Calculated properties

When a C atom (in C13H17HfO; bonded to 3 H and C; one of 2 alike) of the adsorbed product of the step O-H* + Hf(MeCp)2Me(OMe) → O-Hf(MeCp)2(OMe)* + CH4 on (101)-oriented α-cristobalite SiO2 with a single-silanol surface concentration of 4.9 × 10¹⁴ cm⁻² (adsorption density 0.61 nm⁻²) is calculated with HSE06 ΔSCF on r2SCAN+rVV10 geometries (remark: its lab check passed, but had no case like this; the product may have lower forms), the core-level C 1s binding energy (from the vacuum level of the adsorbate-free surface, calibrated to one measured line) is 290.28 eV.

We ran r2SCAN ΔSCF on r2SCAN+rVV10 geometries on a C atom (in C9H9O3Ru; bonded to 3 C and Ru; one of 2 alike) of the adsorbed product of the step Ru(dmbd)(CO)3 → C9H9O3Ru* + H* (Ru(dmbd)(CO)3 dissociates at a C-H bond of one of the diene's methyls; dmbd = 2,3-dimethylbutadiene) on Ru(0001), with a quarter layer of O in hcp hollows (2×2) (coverage 0.99 per nm²) (remark: its lab check passed, but had no case like this; the product may have lower forms) and found that its core-level C 1s binding energy (from the Fermi level, calibrated to one measured line) is 284.69 eV.